Calculated properties

According to r2SCAN, Ti4Cu2In5 (P2/m) has a titanium 3d occupation number per atom of 3.0, an occupied Ti 3d band centre relative to EF of -1.55 eV, a copper 3d occupation number per atom of 9.6, an occupied Cu 3d band centre relative to EF of -3.74 eV, an indium 5s occupation number per atom of 1.1 and an occupied In 5s band centre relative to EF of -6.06 eV.
According to r2SCAN+rVV10, Hg2ReF6 (Cmmm) has a mercury 5d occupation number per atom of 10, an occupied Hg 5d band centre relative to EF of -5.88 eV, a rhenium 5d occupation number per atom of 4.0, an occupied Re 5d band centre relative to EF of -5.17 eV, a fluorine 2p occupation number per atom of 5.5 and an occupied F 2p band centre relative to EF of -5.39 eV.
According to r2SCAN, K3PbCd2F9 (P-3m1) has a potassium 3p occupation number per atom of 6.0, a band center ε_3p − E_VBM of occupied K states of -12.31 eV, a lead 6s occupation number per atom of 1.9, a band center ε_6s − E_VBM of occupied Pb states of -4.64 eV, a lead 6p occupation number per atom of 0.6 and a band center ε_6p − E_VBM of occupied Pb states of -3.60 eV.
At the r2SCAN level, BaPdCuSb2 (P4/nmm) shows a barium 5p occupation number per atom of 6.0, an occupied Ba 5p band centre relative to EF of -13.50 eV, a palladium 4d occupation number per atom of 9.4, an occupied Pd 4d band centre relative to EF of -3.31 eV, a copper 3d occupation number per atom of 9.8 and an occupied Cu 3d band centre relative to EF of -2.78 eV.
At the r2SCAN+rVV10 level, Cs3Ce2PaSe6 (C2/m) shows a protactinium 5f occupation number per atom of 1.9, an occupied Pa 5f band centre relative to EF of -1.18 eV, a selenium 4p occupation number per atom of 4.8 and an occupied Se 4p band centre relative to EF of -3.66 eV.
At the r2SCAN level, Y2In3Si (Pmm2) shows a silicon 3p occupation number per atom of 3.0 and an occupied Si 3p band centre relative to EF of -3.21 eV.
According to r2SCAN, Tm4Ni2InGe4 (C2/m) has an indium 5p occupation number per atom of 2.1, an occupied In 5p band centre relative to EF of -3.24 eV, a germanium 4s occupation number per atom of 1.3, an occupied Ge 4s band centre relative to EF of -9.12 eV, a germanium 4p occupation number per atom of 3.1 and an occupied Ge 4p band centre relative to EF of -3.14 eV.
At the r2SCAN level, Ti5Ta5Ge6 (Amm2) shows a titanium 3d occupation number per atom of 3.0, an occupied Ti 3d band centre relative to EF of -1.78 eV, a tantalum 5d occupation number per atom of 4.1, an occupied Ta 5d band centre relative to EF of -2.34 eV, a germanium 4s occupation number per atom of 1.3 and an occupied Ge 4s band centre relative to EF of -9.54 eV.
According to r2SCAN+rVV10, Ba2SrTe3 (P-3m1) has a barium 5p occupation number per atom of 6.0, a band center ε_5p − E_VBM of occupied Ba states of -12.59 eV, a tellurium 5s occupation number per atom of 1.8, a band center ε_5s − E_VBM of occupied Te states of -9.44 eV, a tellurium 5p occupation number per atom of 5.4 and a band center ε_5p − E_VBM of occupied Te states of -1.08 eV.
According to r2SCAN+rVV10, AgGaSiSe4 (I-4) has a selenium 4p occupation number per atom of 4.5 and a band center ε_4p − E_VBM of occupied Se states of -2.73 eV.
According to r2SCAN, HfTi2Ni2Pd2As4 (Pm) has a palladium 4d occupation number per atom of 9.1, an occupied Pd 4d band centre relative to EF of -4.17 eV, an arsenic 4s occupation number per atom of 1.6, an occupied As 4s band centre relative to EF of -12.21 eV, an arsenic 4p occupation number per atom of 3.8 and an occupied As 4p band centre relative to EF of -4.38 eV.
According to r2SCAN, VWNiIr (Pmmm) has a vanadium 3d occupation number per atom of 3.9, an occupied V 3d band centre relative to EF of -2.13 eV, a tungsten 5d occupation number per atom of 5.0, an occupied W 5d band centre relative to EF of -3.10 eV, a nickel 3d occupation number per atom of 8.7 and an occupied Ni 3d band centre relative to EF of -2.33 eV.
According to r2SCAN, Y2AgGa (Fm-3m) has an yttrium 4d occupation number per atom of 2.0, an occupied Y 4d band centre relative to EF of -2.15 eV, a silver 4d occupation number per atom of 9.7, an occupied Ag 4d band centre relative to EF of -5.32 eV, a gallium 4s occupation number per atom of 1.2 and an occupied Ga 4s band centre relative to EF of -6.33 eV.
At the r2SCAN level, Pd12Au3Sb (P4/mmm) shows an antimony 5p occupation number per atom of 3.0 and an occupied Sb 5p band centre relative to EF of -4.92 eV.
At the r2SCAN+rVV10 level, ZnTeI (C2/m) shows an iodine 5p occupation number per atom of 5.5 and a band center ε_5p − E_VBM of occupied I states of -2.49 eV.
At the r2SCAN level, NaTlRuF6 (P312) shows a fluorine 2p occupation number per atom of 5.6 and a band center ε_2p − E_VBM of occupied F states of -4.86 eV.
According to r2SCAN+U, Na2NiCl2F2 (C2/m) has a nickel 3d occupation number per atom of 8.2, a band center ε_3d − E_VBM of occupied Ni states of -2.44 eV, a chlorine 3p occupation number per atom of 5.7, a band center ε_3p − E_VBM of occupied Cl states of -1.62 eV, a fluorine 2p occupation number per atom of 5.8 and a band center ε_2p − E_VBM of occupied F states of -2.51 eV.
According to r2SCAN+rVV10, Al2P4S13 (P-1) has an aluminum 3p occupation number per atom of 1.7, a phosphorus 3p occupation number per atom of 2.8, a sulfur 3p occupation number per atom of 4.5 and a band center ε_3p − E_VBM of occupied S states of -2.56 eV.
According to r2SCAN, Y2Au2GeSi (P-6m2) has a germanium 4p occupation number per atom of 3.4, an occupied Ge 4p band centre relative to EF of -3.06 eV, a silicon 3p occupation number per atom of 3.4 and an occupied Si 3p band centre relative to EF of -3.03 eV.
At the r2SCAN level, SrYSe2F (P4/nmm) shows an yttrium 4d occupation number per atom of 1.6, a band center ε_4d − E_VBM of occupied Y states of -2.46 eV, a selenium 4p occupation number per atom of 4.9, a band center ε_4p − E_VBM of occupied Se states of -1.85 eV, a fluorine 2p occupation number per atom of 5.8 and a band center ε_2p − E_VBM of occupied F states of -4.24 eV.
At the r2SCAN level, Ac3UO6Cl3 (P63/m) shows a uranium 5f occupation number per atom of 2.4, a band center ε_5f − E_VBM of occupied U states of -2.06 eV, an oxygen 2p occupation number per atom of 4.6, a band center ε_2p − E_VBM of occupied O states of -2.22 eV, a chlorine 3p occupation number per atom of 5.3 and a band center ε_3p − E_VBM of occupied Cl states of -2.25 eV.
At the r2SCAN level, Y2FeRh2Ir2B4 (Fmmm) shows an iridium 5d occupation number per atom of 7.8, an occupied Ir 5d band centre relative to EF of -4.16 eV, a boron 2p occupation number per atom of 2.5 and an occupied B 2p band centre relative to EF of -4.25 eV.
At the r2SCAN+rVV10 level, C4H16Cl2N8NiS4 (I4) shows a nickel 3d occupation number per atom of 8.4, a band center ε_3d − E_VBM of occupied Ni states of -2.07 eV, a carbon 2p occupation number per atom of 1.9, a band center ε_2p − E_VBM of occupied C states of -6.74 eV, a nitrogen 2p occupation number per atom of 4.1 and a band center ε_2p − E_VBM of occupied N states of -6.55 eV.
At the r2SCAN level, BaAl4Sb2O12 (I4/m) shows a barium 5p occupation number per atom of 5.9, a band center ε_5p − E_VBM of occupied Ba states of -10.50 eV, an aluminum 3p occupation number per atom of 0.7, a band center ε_3p − E_VBM of occupied Al states of -3.69 eV, an antimony 5s occupation number per atom of 0.7 and a band center ε_5s − E_VBM of occupied Sb states of -7.94 eV.